Simulation summary

Hg2Zn5Te7 (Cm) by DFT-PBEsol => bulk elastic modulus 47 GPa
Ni7Ti6 (#166), neutral vacant Ti site (Va_Ti) (15-fold site), supercell size: 52 atoms by DFT (r2SCAN) => near-Fermi-level density of states (DOS, window half-width ≈ 0.4 eV) 1.028 states/eV per atom
(010) CaSr5O6 surface (#12), slab thickness = 16.1 Å by r²SCAN+D3(BJ) => γ_surf 1.46 J/m2
La2Pd2Te (P4/mbm), (100) surface, 11.7 Å film by DFT-PBEsol => electron work function 2.72 eV
AlGaPAs (#156) by hybrid DFT (HSE06) => calculated minimum direct energy gap 1.981 eV
CuPd2Zr, (100)-oriented slab, ~8 Å slab cut parallel to {110} of the tetragonal parent structure, with Au occupying the outermost Cu sites by DFT-PBEsol => average nearest-neighbor distance 2.716 Å, thickness between the outermost atoms 6.247 Å, nearest-neighbour distance from a substitution site to the rest of the slab 2.837 Å
LiF (#225), neutral Li self-interstitial (Li_i), supercell size: 32 atoms by PBEsol+D3 => net spin magnetisation per cell 1 μB, maximum atom-resolved spin moment 0.164 μB
La4PSe2S (#139) by DFT (r2SCAN) => average volume per atom 27.6 Å³ per atom
In2SiS2Se (#2), ultrathin sheet, 1L by hybrid DFT (HSE06) => E_vac − E_VBM 5.41 eV
TaSn2S2Se4 (P3m1), neutral Ta vacancy, 36-atom cell by SCAN+rVV10 => near-Fermi-level density of states (DOS, window half-width ≈ 0.4 eV) 0.218 states/eV per atom
MoCo5 (P-62m), (10-10) surface, 15.1 Å film by hybrid DFT (HSE06) => near-Fermi-level density of states (DOS, window half-width ≈ 0.2 eV) 0.327 states/eV per atom, near-EF spin polarization 26.84 %, maximum atom-resolved spin moment 2.122 μB
AgHgSCl (Pmma) by PET-OMat-S (machine-learned potential) => bulk elastic modulus 24 GPa
Cu2MnMgS4 (#121) by DFT-PBEsol => ΔHf -0.62 eV/atom
(010) PdCs2S2 surface (#71), slab thickness = 11.0 Å by DFT (r2SCAN) => calculated band gap Eg 0.66 eV
(001) AuMg2Ba surface (#63), slab thickness = 12.6 Å by hybrid DFT (HSE06) => electron work function 3.10 eV
A15 SnV3 by HISS => near-Fermi-level density of states (DOS, window half-width ≈ 0.4 eV) 0.725 states/eV per atom